Calculated properties

PBEsol ΔSCF on r2SCAN geometries gives the tellurium self-interstitial in cubic CdTe (charge 0, atom: Cd with 5 Te at 2.80 to 3.56 Å, 2.9 Å from the defect) (remark: such values missed their lab check, which had only other elements) a core-level Cd 3d binding-energy shift (relative to the perfect crystal) of -0.10 eV.